orthorhombic C6LaMn3Th2 in Amm2, #38 | PBEsol (remark: the magnetic order is undecided) | magnetic moment per atom 0.00 μ_B/atom
MgTiO2 in R-3m | r2SCAN | magnetic moment per atom 0.00 μ_B/atom
cubic Bi2Mg9Te6 in I213, #199 | r2SCAN+rVV10 | magnetic moment per atom 0.00 μ_B/atom
rhombohedral Pt3SiY2 in R-3m, #166 | r2SCAN | magnetic moment per atom 0.00 μ_B/atom
monoclinic Ag3HfO5Rh in Pc, #7 | r2SCAN | magnetic moment per atom 0.00 μ_B/atom
monoclinic Co3Cu2O5 in Pc, #7 | r2SCAN+U | magnetic moment per atom 0.00 μ_B/atom
orthorhombic In2N5NbZn2 in Pna21, #33 | r2SCAN | magnetic moment per atom 0.00 μ_B/atom
SrMnBi2 in I4/mmm | r2SCAN | magnetic moment per atom 0.00 μ_B/atom
Hf2Ga2N in P3 | r2SCAN | magnetic moment per atom 0.00 μ_B/atom
monoclinic GeO6Zr2 in C2/c, #15 | r2SCAN | magnetic moment per atom 0.00 μ_B/atom
TaMo2C2 in Pbcn | r2SCAN | magnetic moment per atom 0.00 μ_B/atom
V4Mn2C3 in P4/mmm | r2SCAN | magnetic moment per atom 0.39 μ_B/atom
orthorhombic Hf2S5 in Cmcm, #63 | r2SCAN+rVV10 | magnetic moment per atom 0.00 μ_B/atom
Mn3Nb2O10 in P42/mnm | r2SCAN+U | magnetic moment per atom 0.73 μ_B/atom
tetragonal CdHgS2 in P-4m2, #115 | r2SCAN+rVV10 | magnetic moment per atom 0.00 μ_B/atom
rhombohedral Al3CoO6 in R32, #155 | r2SCAN+U | magnetic moment per atom 0.00 μ_B/atom
TiTaN3 in Pnma | r2SCAN | magnetic moment per atom 0.00 μ_B/atom
tetragonal CuFSSr in P4/nmm, #129 | r2SCAN | magnetic moment per atom 0.00 μ_B/atom
monoclinic Ba3Mn3O7 in C2/c, #15 | r2SCAN | magnetic moment per atom 0.00 μ_B/atom
triclinic CoCuIn2Se5 in P1, #1 | r2SCAN+rVV10 (remark: the magnetic order is undecided) | magnetic moment per atom 0.01 μ_B/atom
monoclinic K2NaO8RbRu2 in P21/c, #14 | r2SCAN | magnetic moment per atom 0.00 μ_B/atom
NaLiCdSiSe4 in Pc | r2SCAN+rVV10 | magnetic moment per atom 0.00 μ_B/atom
HfZr3W2Re6 in P3m1 | r2SCAN | magnetic moment per atom 0.00 μ_B/atom
orthorhombic NpPd2Sb in Pnma, #62 | r2SCAN+rVV10 (remark: the magnetic order is undecided) | magnetic moment per atom 0.00 μ_B/atom
monoclinic GaN6P3 in P21/c, #14 | r2SCAN+rVV10 | magnetic moment per atom 0.00 μ_B/atom
trigonal BiNbSbSe6 in P3m1, #156 | r2SCAN+rVV10 (remark: the magnetic order is undecided) | magnetic moment per atom 0.00 μ_B/atom
monoclinic Ba4Lu2O10 in P2/c, #13 | r2SCAN | magnetic moment per atom 0.00 μ_B/atom
GeS3 in P-3m1 | r2SCAN+rVV10 | magnetic moment per atom 0.00 μ_B/atom
rhombohedral P2RbSn2 in R-3m, #166 | rev-vdW-DF2 | magnetic moment per atom 0.00 μ_B/atom
alpha-copper(II) orthovanadate | r2SCAN+U | magnetic moment per atom 0.00 μ_B/atom
calcium metaborate(IV) | r2SCAN | magnetic moment per atom 0.00 μ_B/atom
monoclinic Bi2CsO6V in P21/m, #11 | r2SCAN+rVV10 | magnetic moment per atom 0.00 μ_B/atom